Simulation summary

When a neutral La vacancy defect in orthorhombic Sc₂YLaO₆ (Pmn2₁) (40 atoms/cell) is calculated with r2SCAN+D3(BJ), the total spin moment per cell is 3 Bohr magnetons and the largest atomic spin magnetic moment is 0.659 Bohr magnetons.